Simulation summary

| Compound | Symmetry | System | Theory | Remark | Rigid ΔW_sep per Se atom (doped minus pure crystal) [eV] | Maximum traction under rigid separation [GPa] | Relative change in maximum cleavage stress compared with the pristine crystal [%] |
|---|---|---|---|---|---|---|---|
| Cu | Fm-3m | (100) cleavage through a layer of substitutional Se on Cu sites, Se areal density 3.92 nm⁻², i.e. 1 per 4 in-plane primitive cells, uncharged cell, interlayer spacing 1.79 Å at the cut | r²SCAN | not checked against measurements | -1.58 | 16.5 | -30.0 |